crystal; symmetry; case; theory; result
tetragonal K2O7V2Zn; #136; temperature: 300; Boltzmann equation in PET-MAD, on a structure that the potential relaxed and DFT didn't; mean ratio of phonon linewidth to phonon frequency at 300 K from the Boltzmann equation with MLIP force constants 11.17 %
monoclinic O11Sc2Si4; #15; -; r²SCAN; formation energy per atom -3.3 eV/atom
rhombohedral AlO6SrTiY; #146; -; DD-RSH-CAM with spin-orbit coupling; calculated bandgap 6.2 eV
monoclinic AlC2N4Na; #12; -; B3LYP; "clamped-ion dielectric permittivity ε(∞) 3.05; lowest zone-center optical phonon frequency 168 cm⁻¹; frequency of the highest optical mode at the Γ point (LO–TO splitting included) 2298 cm⁻¹"